Simulation summary

r2SCAN+rVV10 run on hydrogen-terminated silicon (100)-(2×1) with one hydrogen atom at each end of every dimer, band of the B-H stretch of BH bonded to B and Si (one mode per cell) at the reacting site after the step Si-H* + B2H6 → Si-B2H5* + H2, supercell cross-section 1.2 nm² (remark: the product may have lower forms) finished: average length of the stretching bonds = 1.192 Å, Cartesian force constant of the bonded pair projected onto the bond axis = 22.0 eV/Å²
rev-vdW-DF2 run on α-cristobalite SiO2(101) with 4.9 single silanols per nm², band of the Mo-N stretch of N bonded to two C and Mo (one mode per cell) at the reacting site after the step O-H* + Mo(NtBu)2(NMe2)2 → O-Mo(NtBu)2(NMe2)* + HNMe2, 1.6 nm² cell (remark: the product may have lower forms) finished: average length of the stretching bonds = 1.946 Å